Within HSE06 on r²SCAN geometries, an In atom (bonded to 5 O at 2.07 to 2.24 Å) in low-density non-crystalline InGaZnO4 (mass density 4.75 g/cm³) (pristine structure from quench run 7) (remark: such values missed their lab check, which had only other elements; a learned potential made the glass) is found to have a ¹¹⁵In C_Q of -108 MHz.